When ordered Hf$_{0.5}$Ti$_{0.5}$GeO$_{4}$ (Pmm2) (+3% uniaxial strain along [010]) is calculated with PBE+D3(BJ), the m$_{e}$* is 0.39 m0.